Simulation summary

crystal; space group; functional; volume [Å³ per atom]
La₂Pt₃Ag₃; Amm2, No. 38; PET-OMat-S (machine-learned potential); 21.7